Calculated properties

bare W(110), reaction HfCp2Me2 → Hf(C5H5)2Me* + Me* (HfCp2Me2 = bis(cyclopentadienyl)dimethylhafnium) at a full inhibitor layer of aniline (bound by aniline → C6H6N* + ½ H2; 2.7 per nm²), less one molecule per cell,, 1.48 nm² cell / rev-vdW-DF2//r²SCAN+rVV10 (remark: not checked against measurements) / ΔE, separated reactants → adsorbed products: -0.67 eV
a-HfO2 (6.7 OH/nm²), reaction O-H* + acetone → O-(acetone·H)*, 1.19 nm² cell / HSE06-D3(BJ)//r²SCAN+rVV10 (remark: r2SCAN+rVV10 missed its lab check on barriers; a lower path may exist; one patch of a glass that a learned potential made) / activation energy Ea referenced to the adsorbed state: 1.05 eV / saddle-point energy relative to the isolated reactants: -0.03 eV
a-SiO2 (4.1 OH/nm²), reaction [C8H17O3P]H* + Hf(NMe2)4 → [C8H17O3P]Hf(NMe2)3* + HNMe2 (Hf(NMe2)4 = tetrakis(dimethylamido)hafnium) at a full inhibitor layer of octylphosphonic acid (bound by OctPO3H2 + OH* → PC8H18O3* + H2O; 4.1 per nm²), less one molecule per cell,, 1.45 nm² cell, gas at 10 Pa / transition-state theory on HSE06-D3(BJ)//r²SCAN+rVV10 (remark: not checked against measurements; a higher saddle may lie on the way; an unconfirmed saddle; one patch of a glass that a learned potential made; the reference layer relaxed to a lower form; the slab has a lower form; with estimated vibrations) / Arrhenius Ea of the reaction from the adsorbed state at 250 °C: 0.45 eV / log10 of the rate constant from the adsorbed state in s⁻¹ at 250 °C: 7.9 / log10 of the reverse rate constant in s⁻¹ at 250 °C: 3.1 / log10 of the fraction of impinging molecules that react at 250 °C: -4.4
Ru(0001)-(2×2)-O (0.25 ML, hcp sites), reaction [C4H9S]* + HfCl4 → Cl* + [C4H9S]HfCl3* at a full inhibitor layer of butanethiol (bound by BuSH → C4H9S* + ½ H2; 5.7 per nm²), less one molecule per cell,, 1.76 nm² cell / rev-vdW-DF2//r²SCAN+rVV10 (remark: not checked against measurements; the reference layer relaxed to a lower form; the top may be a constrained point on the way into the layer) / saddle-point energy relative to the isolated reactants: 1.74 eV
clean (110) surface of molybdenum, reaction [C6H13S]* + MoCl5 → Cl* + [C6H13S]MoCl4* at a full inhibitor layer of hexanethiol (bound by HexSH → C6H13S* + ½ H2; 5.9 per nm²), 1.54 nm² cell, gas at 10 Pa / transition-state theory on r²SCAN+rVV10 (remark: not checked against measurements; each molecule is taken to wait as the bound ion; from a constrained structure, not a true saddle; the adsorbed precursor is ionized, so this holds only at about one per cell; the product can fall back, so it assumes a further step that takes 1 s; the top may be a constrained point on the way into the layer; with estimated vibrations) / base-10 logarithm of the per-site net rate in s⁻¹ at 250 °C, assuming no competing reactions: -9.2 / base-10 logarithm of the per-site net rate in s⁻¹ at 400 °C, assuming no competing reactions: -7.1 / base-10 logarithm of the per-site net rate in s⁻¹ at 550 °C, assuming no competing reactions: -7.2
clean TiN(100), reaction [C6H6N]* + Ru(cymene)(chd) → [C6H6N]Ru(cymene)* + chd (Ru(cymene)(chd) = (1,3-cyclohexadiene)(p-cymene)ruthenium) at a full inhibitor layer of aniline (bound by aniline → C6H6N* + ½ H2; 4.5 per nm²), less one molecule per cell,, 1.78 nm² cell / rev-vdW-DF2//r²SCAN+rVV10 (remark: not checked against measurements; a spectator ligand has slipped on or left its metal; an unconfirmed saddle) / saddle-point energy relative to the isolated reactants: 1.98 eV
clean (111) surface of copper, reaction [C4H7O2]* + Hf(NMe2)4 → NMe2* + [C4H7O2]Hf(NMe2)3* (Hf(NMe2)4 = tetrakis(dimethylamido)hafnium) at a full inhibitor layer of butanoic acid (bound by nPrCOOH → C4H7O2* + ½ H2; 6.1 per nm²), less one molecule per cell,, 1.48 nm² cell, gas at 10 Pa / transition-state theory on optB88-vdW//r²SCAN+rVV10 (remark: not checked against measurements; with estimated vibrations) / log10 of the rate constant from the adsorbed state in s⁻¹ at 250 °C: -14.8
β-Si3N4(0001) surface terminated with 6.0 Si-H and 6.0 NH groups per nm², reaction Ru(tmm)(CO)3 → Ru(tmm)(CO)2* + CO (Ru(tmm)(CO)3 = tricarbonyl(trimethylenemethane)ruthenium), 1.50 nm² cell / ωB97M-V//r²SCAN+rVV10 (remark: r2SCAN+rVV10 missed its lab check on barriers; from a constrained structure, not a true saddle) / activation energy Ea referenced to the adsorbed state: 1.29 eV / saddle-point energy relative to the isolated reactants: 0.70 eV